First-principles data

We ran HSE06 on monoclinic LiYO2 (P21/c) and found that its calculated Eg is 5.86 eV.

When LiCaSb (P-62m) is calculated with r2SCAN, the DOS effective mass of electrons mde is 0.62 mₑ, the effective electron mass mn* in the direction of lowest mass is 0.14 mₑ, the effective electron mass mn* in the direction of largest mass is 1.39 mₑ, the interband spacing to the next-higher band at the electron band edge is 1.09 eV, the hole density-of-states effective mass is 0.46 mₑ and the effective hole mass mh* along the direction of smallest mass is 0.19 mₑ.